Calculated properties

crystal  case  method  r(O-Ge), bond formed, in the product geometry [Å]  r(H-Ge), bond formed, in the product geometry [Å]
otherwise hydrogen-terminated Ge(001) 2x1 surface  reaction H2O(g) → OH* + H* (dissociative adsorption) at the two atoms of one dimer (bare Ge and bare Ge), 2.56 nm² cell  r2SCAN+rVV10  1.80  1.54